MnRu2 (Cm) by r2SCAN → average Mn Bader charge 0.58 e, average Ru Bader charge -0.29 e
AgF (silver fluoride) (P-6m2) by r2SCAN → average Ag Bader charge 0.73 e, average F Bader charge -0.73 e
CsLi2AcBi2 (P-3m1) by r2SCAN+rVV10 → average Cs Bader charge 0.67 e, average Li Bader charge 0.86 e, average Ac Bader charge 1.68 e, average Bi Bader charge -2.03 e
Y3ZrPd12 (P4/mmm) by r2SCAN → average Y Bader charge 1.73 e, average Zr Bader charge 1.82 e, average Pd Bader charge -0.58 e
BaAg2F5 (C2/m) by r2SCAN+rVV10 → average Ag Bader charge 1.01 e, average Ba Bader charge 1.74 e, average F Bader charge -0.75 e
Na3LiFeH6 (R-3m) by r2SCAN → average Na Bader charge 0.82 e, average Li Bader charge 0.87 e, average Fe Bader charge 0.37 e, average H Bader charge -0.62 e
Sr3Ca12La (P4/mmm) by r2SCAN → average Sr Bader charge 0.85 e, average Ca Bader charge 0.01 e, average La Bader charge -2.73 e
columbite-(Mn) (manganese niobate) by r2SCAN+U → average Mn Bader charge 1.63 e, average Nb Bader charge 2.84 e, average O Bader charge -1.22 e
BaPd2Al (Pmmn) by r2SCAN → average Ba Bader charge 1.26 e, average Pd Bader charge -1.36 e, average Al Bader charge 1.46 e
CaPbSn2S4 (P2/m) by r2SCAN+rVV10 → average Ca Bader charge 1.51 e, average Pb Bader charge 1.00 e, average Sn Bader charge 1.09 e, average S Bader charge -1.17 e
Ti2ReOs (Fm-3m) by r2SCAN → average Ti Bader charge 1.43 e, average Re Bader charge -1.18 e, average Os Bader charge -1.68 e
AcBiTiO6 (P-31c) by r2SCAN → average Bi Bader charge 2.61 e, average Ac Bader charge 2.42 e, average Ti Bader charge 2.35 e, average O Bader charge -1.23 e